Calculated properties

When the reaction Ir(CH2CHCH2)3* → Ir(CH2CHCH2)2(CH2CCH2)* + H* on Ir(111) precovered with 3.7 NH per nm² (1.61 nm² cell) is calculated with rev-vdW-DF2 (remark: this method missed its lab check on clean surfaces' barriers; counts from the reactant's rearranged layer; the top may be too high, as its layer is in a higher form than the reactant's; the search may have missed a lower arrangement of the layer; the barrier may be too low, as DFT didn't follow the whole path; it binds differently on the clean surface), the coverage-induced shift of the transition-state energy from its clean-surface value, both relative to the gas phase is 0.58 eV.
We ran r2SCAN+rVV10//rev-vdW-DF2 on the reaction MoO2Br2* + B* → MoO2Br* + BBr* on Mo(110) precovered with 23.2 B per nm² (1.12 nm² cell) (remark: the same calculation in rev-vdW-DF2 missed its lab check on clean surfaces' barriers) and found that its coverage-induced shift of the transition-state energy from its clean-surface value, both relative to the gas phase is 2.84 eV.
We ran RPBE//rev-vdW-DF2 on the reaction Rh(C2H4)2(acac)* → Rh(CH3C(O)CHC(CH2)O)(C2H4)2* + H* on Rh(111) precovered with 6.4 CH3 per nm² (1.57 nm² cell, acac: acetylacetonate) (remark: the barrier may be too high, as the path starts above the reactants' lowest state; it binds differently on the clean surface) and found that its coverage-induced shift of the transition-state energy from its clean-surface value, both relative to the gas phase is 2.18 eV.
We ran rev-vdW-DF2 on the reaction MoCl4* → MoCl3* + Cl* on Si-terminated tetragonal MoSi2(112) precovered with 16.9 Si per nm² (1.24 nm² cell) (remark: this method missed its lab check on clean surfaces' barriers; the layer has a lower arrangement that the search missed; the surface itself rearranges; counts from the reactant's rearranged layer; the barrier may be too low, as DFT didn't follow the whole path; the clean surface's value is doubtful) and found that its coverage-induced shift of the transition-state energy from its clean-surface value, both relative to the gas phase is 0.03 eV.
When the reaction Co(tmeda)Cl2* → CoCl2* + tmeda* on Si-terminated CoSi2(111) precovered with 6.1 I per nm² (1.49 nm² cell, tmeda: tetramethylethylenediamine) is calculated with r2SCAN+rVV10//rev-vdW-DF2 (remark: the same calculation in rev-vdW-DF2 missed its lab check on clean surfaces' barriers; the layer rearranges into a higher form than its reference, and a lower one may exist; the search may have missed a lower arrangement of the layer; getting through the layer probably has a higher barrier; it binds differently on the clean surface; the top lies below the separated reactants or products), the coverage-induced shift of the transition-state energy from its clean-surface value, both relative to the gas phase is 1.30 eV.
When the surface reaction SiH₃Cl* → SiH₂Cl* + H* on the (110) face of CsCl-type RuSi with mixed Ru–Si termination and 2.1 preadsorbed C(CH2)3 per nm² (0.97 nm² cell, tmm: trimethylenemethane) is calculated with RPBE//rev-vdW-DF2 (remark: the clean surface's value is doubtful), the coverage-induced shift of the transition-state energy from its clean-surface value, both relative to the gas phase is 0.04 eV.
When SiH₃N(CH₃)₂* → SiH₂N(CH₃)₂* + H* on δ-Ni₂Si(100) (b < a < c), Ni-terminated, 13.4 Si nm⁻² precoverage (slab cell with a surface area of 1.05 nm²) is calculated with RPBE//rev-vdW-DF2 (remark: the surface itself rearranges; it binds differently on the clean surface), the coverage-induced shift of the transition-state energy from its clean-surface value, both relative to the gas phase is 1.72 eV.
When the reaction SiH3CH3* → SiH2CH3* + H* on Si-terminated MnP-type RhSi(011) (axes b < a < c) precovered with 4.4 PF3 per nm² (slab cell with a surface area of 1.58 nm²) is calculated with rev-vdW-DF2 (remark: this method missed its lab check on clean surfaces' barriers; it binds differently on the clean surface), the coverage-induced shift of the transition-state energy from its clean-surface value, both relative to the gas phase is 0.25 eV.
When the reaction HCOOH* → COOH* + H* on Ru(10-15) precovered with 1.8 PhEt per nm² (1.69 nm² cell, PhEt: ethylbenzene) is calculated with r2SCAN+rVV10//rev-vdW-DF2 (remark: the same calculation in rev-vdW-DF2 missed its lab check on clean surfaces' barriers; the clean surface was searched harder than the layer; the saddle is mainly another motion than the bond's breaking; the clean surface's cell may differ in width; the clean surface's value is doubtful), the coverage-induced shift of the transition-state energy from its clean-surface value, both relative to the gas phase is 0.11 eV.
We ran r2SCAN+rVV10//rev-vdW-DF2 on dissociation of adsorbed AlCl₃ into AlCl₂* and Cl* on Al-terminated RuAl(100) bearing 2.5 acetylacetonate per nm² (1.61 nm² cell, acac: acetylacetonate) (remark: the same calculation in rev-vdW-DF2 missed its lab check on clean surfaces' barriers; the saddle has no imaginary mode on a rigid slab; it binds differently on the clean surface; the clean surface's cell may differ in width; the clean surface's value is doubtful) and found that its coverage-induced shift of the transition-state energy from its clean-surface value, both relative to the gas phase is -0.24 eV.
We ran rev-vdW-DF2 on the reaction cyclo[CCCHCHCHCH]* → cyclo[CCCCHCHCH]* + H* on Si-terminated tetragonal WSi2(112) precovered with 14.5 Si per nm² (slab cell with a surface area of 1.24 nm²) (remark: this method missed its lab check on clean surfaces' barriers; the barrier may be far too high, as the path may not begin at the reactant's lowest pose; the surface itself rearranges; the search may have missed a lower arrangement of the layer) and found that its coverage-induced shift of the transition-state energy from its clean-surface value, both relative to the gas phase is -0.11 eV.
When the reaction Ni(iPr-dad)2* → Ni(iPr-dad)* + iPr-dad* on Ni/Si-terminated NiSi(111) precovered with 1.3 N(CH3)2 per nm² (1.54 nm² cell, iPr-dad: 1,4-diisopropyl-1,4-diazabutadiene) is calculated with rev-vdW-DF2 (remark: this method missed its lab check on clean surfaces' barriers; the barrier may be too high, as the path starts above the reactants' lowest state; the clean surface's value is doubtful; DFT didn't follow the whole path), the coverage-induced shift of the transition-state energy from its clean-surface value, both relative to the gas phase is 0.71 eV.
When Al(C₂H₅)₃* ⟶ Al(C₂H₅)₂* + C₂H₅* on Al/Rh-terminated RhAl(110) with an F areal density of 9.9 atoms per nm² (slab cell with a surface area of 1.01 nm²) is calculated with RPBE//rev-vdW-DF2 (remark: the layer has a lower arrangement that the search missed; the surface itself rearranges; counts from the reactant's rearranged layer; the top may be too high, as its layer is in a higher form than the reactant's; the search may have missed a lower arrangement of the layer; may include a further rebuilding of the surface; it binds differently on the clean surface), the coverage-induced shift of the transition-state energy from its clean-surface value, both relative to the gas phase is -0.49 eV.
We ran r2SCAN+rVV10//rev-vdW-DF2 on the reaction Al(CH3)3* → Al(CH3)2* + CH3* on Al-terminated γ-TiAl(110) precovered with 8.8 Cl per nm² (slab cell with a surface area of 1.37 nm²) (remark: the same calculation in rev-vdW-DF2 missed its lab check on clean surfaces' barriers; the layer has a lower arrangement that the search missed; the surface itself rearranges; counts from the reactant's rearranged layer; the search may have missed a lower arrangement of the layer; may include a further rebuilding of the surface; the layer is metastable; the slab's lower magnetic state isn't used; it binds differently on the clean surface) and found that its coverage-induced shift of the transition-state energy from its clean-surface value, both relative to the gas phase is 0.84 eV.
When SiH₄* dissociation to SiH₃* + H* on the (10-12) face of Si-terminated TaSi₂ carrying 7.9 CH₃ per nm² (slab cell with a surface area of 1.53 nm²) is calculated with RPBE//rev-vdW-DF2 (remark: the layer has a lower arrangement that the search missed; the surface itself rearranges; the layer rearranges into a higher form than its reference, and a lower one may exist), the coverage-induced shift of the transition-state energy from its clean-surface value, both relative to the gas phase is 0.58 eV.
When the reaction Sc(Me-amd)Cp2* → ScCp2* + Me-amd* on Al/Sc-terminated Al3Sc(111) precovered with 2.5 CH3CH(CH2)CH3 per nm² (2.03 nm² cell, Me-amd: N,N'-dimethylacetamidinate) is calculated with rev-vdW-DF2 (remark: this method missed its lab check on clean surfaces' barriers; the barrier may be far too high, as the path may not begin at the reactant's lowest pose; the clean surface's value is doubtful; it binds differently on the clean surface), the coverage-induced shift of the transition-state energy from its clean-surface value, both relative to the gas phase is 2.05 eV.